Task: estimate the DFT (r2SCAN) result for the (101) Pd5InAs surface (P4/mmm).
Answer: WF 4.5 eV

Q: What does DFT (r2SCAN) give for La2C (Fd-3m)?
A: The mass density is 5.83 g/cc, the formation energy with respect to competing phases is 49 meV atom⁻¹, the atomization energy per atom is 5.33 eV/atom and the density of states at the Fermi level is 0.68 per eV per atom.